Computed values

Mg₂GeSi₂O₈(001) (C2/m), 15.2-Å-thick slab | GGA-PBEsol | ionization potential: 6.69 eV
V₈Ga₄B₃C (R3m) | SevenNet-l3i5 (machine-learned potential) | formation energy from the elements: -0.38 eV atom⁻¹
La₆CN₂(110) (P1̄), 9.2-Å-thick slab | r²SCAN | work function Φ: 2.60 eV
ZrPd2Cu, (100) film, about 8 Å thick ({110} on the underlying tetragonal axes), with Au for the outermost Cu | GGA-PBEsol | mean nearest-neighbour distance: 2.716 Å | height difference Δz between the highest and lowest atoms: 6.247 Å | distance from a substituent to the closest unsubstituted atom of the slab: 2.837 Å
W2RuSe4 (P-1) | GGA-PBEsol | directional harmonic mean hole mass ⟨1/mh*⟩⁻¹: 0.643 m0 | Voigt–Reuss–Hill shear modulus: 34.46 GPa | Young's modulus E in the Hill approximation: 84.90 GPa | Poisson's ratio (Hill): 0.232 | longitudinal wave velocity of the polycrystalline aggregate: 3.319 km/s
MgAg₂GeTe₄(100) (I4̄2m), 9.5-Å-thick slab | GGA-PBEsol | ionization potential: 5.20 eV
ZrMoS₂Te₂ (P3m1), V(Zr)×, 24 atoms/cell | r²SCAN+rVV10 | mean density of states in a window of roughly ±0.4 eV centred on EF: 0.252 states/eV per atom
Sc₃In₂Se₆(010) (C2/m), 17.3-Å-thick slab | GGA-PBEsol | work function Φ: 4.99 eV
La₂RuPd(110) (Fm3̄m), 10.1-Å-thick slab | optB88-vdW | work function Φ: 3.09 eV
ordered Hf₀.₂₅Zr₀.₂₅Ti₀.₅Si₂ (Pmm2) | r²SCAN | mean density of states in a window of roughly ±0.4 eV centred on EF: 0.255 states/eV per atom
TiV₅Mn₄(110) (P4/mmm), 8.1-Å-thick slab | PET-OMat-S (machine-learned potential) | specific surface energy: 2.63 J m-2
Hf₆InN (R3̄) | r²SCAN-L | mean density of states in a window of roughly ±0.2 eV centred on EF: 0.771 states/eV per atom
Mo₃Al₈ (C2/m), Mn(Mo) (12-fold site), substitution level 1/9 | r²SCAN | lattice parameter a: 9.145 Å | b-axis lattice constant: 3.638 Å | lattice constant c: 10.02 Å | average nearest-neighbor distance at the 12-coordinate dopant site: 2.746 Å | change in average atomic volume: -0.428 %
Hf₄PtS₁₀ (C2/m), two-dimensional crystal, 2 layers thick | r²SCAN+D3(BJ) | average electron effective mass: 0.71 m0
LaYMo₂O₈ (I4̄m2) | r²SCAN+rVV10 | formation energy from the elements: -2.81 eV atom⁻¹
LaRhSn3 (I4mm), neutral La vacancy, 25-atom cell, from the pure elements | PET-OMAD-S (machine-learned potential) | formation energy: 3.25 eV